DFT results

crystal, system, method, remark, result
polar Pca2₁ ZrO2 containing Sr on 9.38% of cation sites together with compensating O-site vacancies on 4.69% of O sites, "stress-free, Zr29Sr3O61 SQS supercell, one configuration", PBEsol, -, "average clamped static dielectric constant 29.1; static dielectric constant along the long a axis at fixed strain 24.2; static dielectric tensor component ε22 at constant strain 28.5; static dielectric tensor component ε33 at fixed strain, with 3 along the polar axis c 34.4"
tetragonal (P42/nmc) ZrO2 with Ba on 3.12% of the cation sites and compensating vacancies on 1.56% of the O sites, "clamped to the polar phase's (001) plane at -2% biaxial strain, in its own lowest orientation, one quasi-random Zr31BaO63 cell", r²SCAN, "the same calculation in r2SCAN+rVV10 missed its lab check; the tetragonal cell is distorted, and is tetragonal only on average", "average clamped static dielectric constant 52.2; out-of-plane static dielectric constant at fixed strain, with the fourfold axis along the film normal 21.0; minimum principal value of the static relative permittivity tensor at fixed strain 20.9; median principal value of the static relative permittivity tensor, constant strain 56.6; maximum principal static dielectric constant, strain-clamped 79.0"
"ZrO2 (polar orthorhombic, No. 29) doped with Sc on 3.12% of cation sites and Cl on 1.56% of anion sites", "stress-free, Zr31ScO63Cl SQS supercell, one configuration", HSE06, -, "average clamped static dielectric constant 25.2; static dielectric constant along the long a axis at fixed strain 21.4; static dielectric tensor component ε22 at constant strain 26.9; static dielectric tensor component ε33 at fixed strain, with 3 along the polar axis c 27.5"
"P42/nmc tetragonal ZrO2, Ba on 6.25% of cation sites, compensating O vacancies on 3.12% of O sites", "in-plane lattice fixed to the polar phase's (111) plane at -2% biaxial strain, most stable orientation of this phase, one Zr30Ba2O62 special quasirandom structure", r2SCAN+rVV10, "this method missed its lab check; the tetragonal cell is distorted, and is tetragonal only on average", "average clamped static dielectric constant 34.9; static relative permittivity perpendicular to the film plane, strain held fixed, 4-fold axis inclined about 55° to the normal 38.5; minimum principal value of the static relative permittivity tensor at fixed strain 23.3; median principal value of the static relative permittivity tensor, constant strain 39.5; maximum principal static dielectric constant, strain-clamped 41.8"
monoclinic P21/c ZrO2 with 6.25% cation-site Er doping and 1.56% of O sites vacant for charge compensation, "stress-free, Zr30Er2O63 SQS supercell, one configuration", r2SCAN+rVV10, -, "average clamped static dielectric constant 19.2; minimum principal value of the static relative permittivity tensor at fixed strain 16.2; median principal value of the static relative permittivity tensor, constant strain 19.9; maximum principal static dielectric constant, strain-clamped 21.6"
"Hf0.5Zr0.5O2 (polar orthorhombic, Pca2_1) co-doped with Gd on 6.25% and Ce on 3.12% of cation sites, with charge-compensating vacancies on 1.56% of the O sublattice", "stress-free, Zr15Hf14Gd2CeO63 SQS supercell, one configuration", r²SCAN, -, "average clamped static dielectric constant 24.6; static dielectric constant along the long a axis at fixed strain 21.2; static dielectric tensor component ε22 at constant strain 26.0; static dielectric tensor component ε33 at fixed strain, with 3 along the polar axis c 26.6"
perovskite SrHfO3 with 1 Sc_Hf and 1 Nb_Hf substitutions in 8 formula units, "lowest arrangement found, stress-free, space group P-1, pseudocubic axes a ≤ b ≤ c, single domain at 0 K and fixed strain", LDA, the same calculation in r2SCAN+rVV10 missed its lab check, Tr(ε_static)/3 32.0; static εr (E ∥ a) 30.8; static dielectric constant along b 33.0; zero-frequency relative permittivity for E ∥ c 32.3
"P42/nmc tetragonal ZrO2, Sc on 6.25% of cation sites, compensating O vacancies on 1.56% of O sites", "in-plane lattice fixed to the polar phase's (111) plane at -1% biaxial strain, most stable orientation of this phase, one Zr30Sc2O63 special quasirandom structure", r2SCAN+rVV10, this method missed its lab check, "average clamped static dielectric constant 45.8; static relative permittivity perpendicular to the film plane, strain held fixed, 4-fold axis inclined about 55° to the normal 56.6; minimum principal value of the static relative permittivity tensor at fixed strain 19.4; median principal value of the static relative permittivity tensor, constant strain 43.9; maximum principal static dielectric constant, strain-clamped 74.1"
tetragonal (P42/nmc) Hf0.5Zr0.5O2 with Ti on 6.25% of the cation sites, "clamped to the polar phase's (111) plane at -1% biaxial strain, in its own lowest orientation, one quasi-random Hf15Zr15Ti2O64 cell", LDA, "the same calculation in r2SCAN+rVV10 missed its lab check; the tetragonal cell is distorted, and is tetragonal only on average", "average clamped static dielectric constant 35.6; static relative permittivity perpendicular to the film plane, strain held fixed, 4-fold axis inclined about 55° to the normal 35.3; minimum principal value of the static relative permittivity tensor at fixed strain 19.6; median principal value of the static relative permittivity tensor, constant strain 40.1; maximum principal static dielectric constant, strain-clamped 47.2"
"ZrO2 (polar orthorhombic, No. 29) doped with Nb on 12.5% of cation sites and N on 6.25% of anion sites", "stress-free, Zr28Nb4O60N4 SQS supercell, one configuration", r2SCAN+rVV10, -, "average clamped static dielectric constant 27.6; static dielectric constant along the long a axis at fixed strain 22.9; static dielectric tensor component ε22 at constant strain 29.1; static dielectric tensor component ε33 at fixed strain, with 3 along the polar axis c 30.6"
"m-phase HfO2 (P21/c), Si dopant at 3.12% of cation sites, non-charge-compensated O vacancies at 1.56% of O sites", "stress-free, Hf31SiO63 SQS supercell, one configuration", PBEsol, not checked against measurements, "average clamped static dielectric constant 18.4; mean optical dielectric constant 5.07; minimum principal value of the static relative permittivity tensor at fixed strain 15.0; median principal value of the static relative permittivity tensor, constant strain 18.7; maximum principal static dielectric constant, strain-clamped 21.6"
monoclinic P21/c Hf0.5Zr0.5O2 with 3.12% cation-site Ba doping and 1.56% of O sites vacant for charge compensation, "in-plane lattice fixed to the polar phase's (001) plane at +2% biaxial strain, most stable orientation of this phase, one Zr16Hf15BaO63 special quasirandom structure", r2SCAN+rVV10, not checked against measurements, "average clamped static dielectric constant 18.8; strain-clamped static permittivity along the film normal, with both the long axis and the twofold axis in the plane of the film 20.9; mean optical dielectric constant 4.69; minimum principal value of the static relative permittivity tensor at fixed strain 15.9; median principal value of the static relative permittivity tensor, constant strain 19.4; maximum principal static dielectric constant, strain-clamped 21.0"
monoclinic (P21/c) HfO2 with Nd on 6.25% of the cation sites and compensating vacancies on 1.56% of the O sites, "clamped to the polar phase's (111) plane at +2% biaxial strain, in its own lowest orientation, one quasi-random Hf30Nd2O63 cell", PBEsol, not checked against measurements, "average clamped static dielectric constant 19.7; clamped out-of-plane static dielectric constant, long axis tilted ~55° and 2-fold axis ~55° from the film normal, the normal lying within the obtuse angle 20.2; mean optical dielectric constant 5.08; minimum principal value of the static relative permittivity tensor at fixed strain 16.6; median principal value of the static relative permittivity tensor, constant strain 20.5; maximum principal static dielectric constant, strain-clamped 21.9"
monoclinic P21/c ZrO2 with 6.25% cation-site Al doping and 1.56% of O sites vacant for charge compensation, "in-plane lattice fixed to the polar phase's (001) plane at 0% biaxial strain, most stable orientation of this phase, one Zr30Al2O63 special quasirandom structure", PBEsol, not checked against measurements, "average clamped static dielectric constant 20.0; static ε^S33 in the film frame, long axis along the normal and twofold axis in the plane 16.9; mean optical dielectric constant 5.19; minimum principal value of the static relative permittivity tensor at fixed strain 16.6; median principal value of the static relative permittivity tensor, constant strain 21.3; maximum principal static dielectric constant, strain-clamped 22.2"
polar o-phase (Pca21) HfO2 containing uncompensated O vacancies at a site concentration of 3.12%, "Hf32O62 cell, film with (001) orientation at 0% equibiaxial strain", r2SCAN+rVV10, not checked against measurements, "average clamped static dielectric constant 21.2; ε⊥ (static, normal to the film plane, fixed strain) 21.5; mean optical dielectric constant 5.08; static dielectric constant along the long a axis at fixed strain 19.1; static dielectric tensor component ε22 at constant strain 23.0; static dielectric tensor component ε33 at fixed strain, with 3 along the polar axis c 21.5"
"tetragonal P42/nmc ZrO2 with Sc and Ta substituting 12.5% and 12.5% of the cations, respectively", "stress-free, Zr24Sc4Ta4O64 SQS supercell, one configuration", r²SCAN, "the same calculation in r2SCAN+rVV10 missed its lab check; the tetragonal cell is distorted, and is tetragonal only on average", "average clamped static dielectric constant 51.3; minimum principal value of the static relative permittivity tensor at fixed strain 19.5; median principal value of the static relative permittivity tensor, constant strain 49.3; maximum principal static dielectric constant, strain-clamped 85.1"